First-principles data

crystal  symmetry  case  functional  remark  result
Si(111), with one H on each top Si atom, after replacing 0.9 H per nm² by I  -  reaction H(surface) + 1/2 I2(g) → I(surface) + 1/2 H2(g), 1.15 nm² cell  r2SCAN+rVV10  this method missed its lab check on metals  coverage-averaged reaction energy, 0 → this coverage -1.05 eV
amorphous Al2O3 with 7.2 OH per nm²  -  reaction [C4H10O3Si]H* + MoO2Cl2 → [C4H10O3Si]MoO2Cl* + HCl at a full inhibitor layer of butyltrihydroxysilane (bound by Si(nBu)(OH)3 + OH* → SiC4H11O3* + H2O; 3.6 per nm²), less one molecule per cell,, 1.11 nm² cell, gas at 10 Pa  transition-state theory on optB88-vdW//r2SCAN+rVV10  not checked against measurements; an unconfirmed saddle; one patch of a glass that a learned potential made; the reference layer relaxed to a lower form; the slab has a lower form; with estimated vibrations  lg(k/s⁻¹) for the reaction starting from the adsorbed state, 400 °C 4.8
4H-SiC  -  W at an interstitial site (W_i), 4H polytype, charge +3, spin 1/2, about Cs symmetry, nucleus: Si with 4 C at 1.83 to 1.99 Å and 1 W at 2.50 Å, 2.5 Å from the atom with the most spin, mean of 2 alike  r2SCAN on HSE06 geometries  the isotropic part lacks core polarization  isotropic hyperfine interaction with the ²⁹Si nucleus 13.5 MHz; A_dip(²⁹Si) (A∥ = A_iso + 2A_dip) -1.29 MHz
polar o-phase of ZrO2 (Pca2₁)  -  ε_biax = +3%, (011) film, monodomain, axes: 1 long, 3 along P (P = 0 in fluorite)  DFT (LDA)  not checked against measurements  piezoelectric modulus d33,f of a laterally clamped film along the surface normal -3.52 pm/V
the gas-phase dissociative ionization e⁻ + RuBr3 → RuBr2 + Br⁺ + 2 e⁻  -  -  B2GP-PLYP-D3(BJ)//ωB97X-D3(BJ)  not checked against measurements  0 K thermochemical limit for the reaction 13.77 eV
(La, W) co-doped rutile TiO2 with 2 La and 1 W on Ti sites in 8 formula units  -  lowest in energy of the configurations sampled, zero-stress P1 structure, undistorted rutile axes a ≤ b, monodomain at 0 K with strain held fixed  DFT (PBEsol)  the same calculation in r2SCAN+rVV10 missed its lab check; the rutile cell is partly reconstructed; undoped rutile TiO2 comes out much too soft  effective k value along b over ±1 MV/cm 30.5; field-induced polarization at 1 MV/cm along the b axis, for the stiffer field polarity 2.61 μC cm⁻²; volumetric capacitive energy density at 1 MV cm⁻¹ along b, for the field sign giving the smaller induced polarization 1.29 J/cm³; induced dipole moment per unit volume at 1 MV/cm along the dielectrically softer sense of b 2.61 μC cm⁻²; ESD at 1 MV/cm along b (softer bias polarity) 1.30 J/cm³
Ti-site co-substituted α-PbO2-type TiO2 (2 Mg + 4 Ta, 12-f.u. cell)  -  stress-free, lowest-energy arrangement identified  HSE06 on r2SCAN+rVV10 geometries  the same calculation in r2SCAN+rVV10 missed its lab check; these methods wrongly put other TiO2 phases below rutile; the α-PbO2-type cell's phonons weren't tested  energy relative to rutile -3.1 meV per formula unit
isolated Ni adatom on clean m-HfO2(-111)  -  before reaction with the surface  HSE06+D3(BJ)//r2SCAN+rVV10  the same calculation in r2SCAN+rVV10 missed its lab check; rests on an intact structure that is metastable against reacting with the surface  adatom binding energy Eb, free-atom reference (positive = bound) 1.81 eV
4-layer stack of H-MoTe2 in AbA CaC AcA CaC stacking  -  sites labeled bottom to top, uppercase for anions and lowercase for cations  rev-vdW-DF2  not checked against measurements  E_VBM − E_vac (top side) -4.983 eV; E_CBM − E_vac (top side) -4.172 eV
intermediate in the aqueous cleavage of the Si-C bond of Si(CH2SiH3)(OH)2-CH2SiH3 (a cluster model of SiC or SiCO) by F⁻  -  3 further explicit waters, etchant at 1 mol/L, associative path; at this point: adduct  ωB97M-V/SMD//B3LYP-D4  -  Wiberg bond index (WBI) for the Si-C bond to the departing group 0.75; IAO charge on the central Si atom 1.70 e; partial charge on the leaving carbon from intrinsic atomic orbital analysis -1.10 e; Wiberg bond index of the newly formed Si–F bond 0.37
LuNi2Al3  P6/mmm  r2SCAN structure  r2SCAN+SOC + Boltzmann transport with a constant relaxation time  the same calculation in r2SCAN missed its lab check on Hall coefficients for a constant mean free path; the mean Hall coefficient's sign depends on the scattering that is assumed  weak-field ordinary Hall coefficient at 295 K with the magnetic field along the a axis 3.48 ×10⁻¹⁰ m³/C; normal Hall coefficient at 295 K in a weak magnetic field parallel to c (negative for n-type conduction) -3.93 ×10⁻¹⁰ m³/C; orientation-averaged normal Hall coefficient at 295 K (low field, negative for n-type conduction) 1.01 ×10⁻¹⁰ m³/C
sinoite (Si2N2O)  -  N vacancy (VN), total magnetization (μB): 0 for q = +3, 1 for q = +2  hybrid DFT (HSE06)  the same atoms are lower as another defect; one charge is never the lowest (negative U); such energies were too low in their lab check  vertical optical emission energy, conduction band to defect, charge +3 before capture 2.84 eV; E_abs for hole photoemission to the valence band from q = +3 (vertical) 3.76 eV